{"formula": "Si", "case": "vacancy–Bi defect pair (V_Si–Bi_Si), charge +1, spin 1, about Cs symmetry, nucleus: Bi with 3 Si at 2.74 to 2.77 Å, part of the defect, 3.31 Å from the atom with the most spin", "xc": "hybrid DFT (HSE06)", "remark": "the ground state is unsure; the isotropic part lacks core polarization", "isotropic ²⁰⁹Bi hyperfine coupling a [MHz]": 3114, "axial ²⁰⁹Bi hyperfine coupling b (A∥ = a + 2b) [MHz]": 27.3}